We ran r2SCAN + Landauer transport on B at the Σ11 (113)[1-10] symmetric tilt grain boundary in bcc Mo (interstitial, 1.01 solute atoms per nm²) (remark: this method missed its lab check on pure metals' clean boundaries; may not be converged; the boundary changed form in its last relaxation) and found that its excess specific resistance relative to the clean boundary is -0.019 fΩ m², its areal resistance is 0.839 fΩ m², its average probability of electron reflection is 50.6 % and its Landauer conductance per unit cross-sectional area is 0.6030 ×10¹⁵ S/m².
We ran PBEsol + Landauer transport on Co at the Σ11 (332)[1-10] symmetric tilt grain boundary in fcc Cu (substituting for Cu, 3.34 solute atoms per nm²) (remark: the same calculation in r2SCAN missed its lab check on pure metals' clean boundaries; the solute hardly binds there; the solute's site lies off the boundary plane; what a magnetic solute adds depends strongly on the functional; may not be converged) and found that its excess specific resistance relative to the clean boundary is 0.148 fΩ m², its areal resistance is 0.330 fΩ m², its average probability of electron reflection is 27.1 % and its Landauer conductance per unit cross-sectional area is 0.8192 ×10¹⁵ S/m².
When interstitial N at the asymmetric 70° grain boundary (10 -6 -4 1)/(8 -6 -2 -9) in hcp Ru (site ranked 16 of 130 from the most stable by a learned potential, 0.99 solute atoms per nm²) is calculated with LAK + Landauer transport (remark: the same calculation in r2SCAN missed its lab check on pure metals' clean boundaries), the excess specific resistance relative to the clean boundary is -0.011 fΩ m², the areal resistance is 0.754 fΩ m², the average probability that an electron coming from the (10 -6 -4 1) grain is reflected is 51.4 %, the average probability that an electron coming from the (8 -6 -2 -9) grain is reflected is 57.3 % and the Landauer conductance per unit cross-sectional area is 0.7210 ×10¹⁵ S/m².